Calculated properties

compound & case & method & result \\
\hline
the first transition state in the aqueous cleavage of the Si-Ge bond of SiH(SiH3)2-GeH3 (a cluster model of SiGe) by water & 3 further explicit waters, in pure water, direct path with no adduct; at this point: Si-O forms and Si-Ge breaks & ωB97M-V/SMD//B3LYP-D4 & Wiberg bond index of the Si–Ge bond to the leaving group 0.30; intrinsic atomic orbital partial charge on the central silicon atom 0.55 e; IAO charge on the leaving Ge -0.24 e; forming-bond Si–O Wiberg index 0.57 \\
the first intermediate in the aqueous cleavage of the Si-Ge bond of Si(GeH3)2F-GeH3 (a cluster model of SiGe) by OH⁻ & 3 further explicit waters, etchant at 1 mol/L, associative path; at this point: adduct & ωB97M-V/SMD//B3LYP-D4 & Wiberg bond index of the Si–Ge bond to the leaving group 0.91; intrinsic atomic orbital partial charge on the central silicon atom 0.89 e; IAO charge on the leaving Ge 0.16 e; Wiberg bond order of the new Si–O bond 0.67 \\
the first intermediate in the aqueous oxidation of the Si-Ge bond of SiH2(OH)-GeH3 (a cluster model of SiGe) by H2O2 & 3 further explicit waters, etchant at 1 mol/L, multistep oxidation; at this point: adduct & ωB97M-V/SMD//B3LYP-D4 & Wiberg bond index of the Si–Ge bond to the leaving group 0.86; intrinsic atomic orbital partial charge on the central silicon atom 0.98 e; IAO charge on the leaving Ge 0.11 e \\
first intermediate in the aqueous cleavage of the Si-Ge bond of SiH(GeH3)2-GeH3 (a cluster model of SiGe) by water & 3 further explicit waters, in pure water, associative path; at this point: adduct & ωB97M-V/SMD//B3LYP-D4 & Wiberg bond index of the Si–Ge bond to the leaving group 0.64; intrinsic atomic orbital partial charge on the central silicon atom 0.51 e; IAO charge on the leaving Ge -0.07 e; Wiberg bond order of the new Si–O bond 0.41 \\
second transition state in the aqueous oxidation of the Si-Ge bond of Si(GeH3)F2-GeH3 (a cluster model of SiGe) by H2O2 & 3 further explicit waters, etchant at 1 mol/L, multistep oxidation; at this point: Ge-O forms, Si-Ge breaks, O-O breaks and 2 H transfers & ωB97M-V/SMD//B3LYP-D4 & Wiberg bond index of the Si–Ge bond to the leaving group 0.65; intrinsic atomic orbital partial charge on the central silicon atom 1.38 e; IAO charge on the leaving Ge 0.09 e \\
first transition state in the aqueous oxidation of the Si-Ge bond of SiH2(GeH3)-GeH3 (a cluster model of SiGe) by H2O2 & 3 further explicit waters, etchant at 1 mol/L, multistep oxidation; at this point: Si-O forms and 2 H transfers & ωB97M-V/SMD//B3LYP-D4 & Wiberg bond index of the Si–Ge bond to the leaving group 0.93; intrinsic atomic orbital partial charge on the central silicon atom 0.53 e; IAO charge on the leaving Ge 0.16 e; forming-bond Si–O Wiberg index 0.33 \\
the first transition state in the aqueous oxidation of the Si-Ge bond of SiH(OH)2-GeH3 (a cluster model of SiGe) by H2O2 & 3 further explicit waters, etchant at 1 mol/L, multistep oxidation; at this point: Si-O forms and H transfer & ωB97M-V/SMD//B3LYP-D4 & Wiberg bond index of the Si–Ge bond to the leaving group 0.88; intrinsic atomic orbital partial charge on the central silicon atom 1.27 e; IAO charge on the leaving Ge 0.12 e; forming-bond Si–O Wiberg index 0.34 \\
first intermediate in the aqueous cleavage of the Si-Ge bond of Si(OSiH3)(GeH3)2-GeH3 (a cluster model of SiGe under its native oxide) by F⁻ & 3 further explicit waters, etchant at 1 mol/L, associative path; at this point: adduct & ωB97M-V/SMD//B3LYP-D4 & Wiberg bond index of the Si–Ge bond to the leaving group 0.92; intrinsic atomic orbital partial charge on the central silicon atom 0.86 e; IAO charge on the leaving Ge 0.16 e; Wiberg bond order of the new Si–F bond 0.35 \\